DFT results

Formula	Case	Method	Remark	¹⁷O quadrupolar coupling constant C_Q [MHz]
amorphous InGaZnO4 of low density (5.24 g/cm³)	O atom (bonded to 2 In, 1 Ga and 1 Zn at 1.83 to 2.35 Å), defect-free, quenched sample 3	r²SCAN with semicore states	such values missed their lab check; a learned potential made the glass	-2.24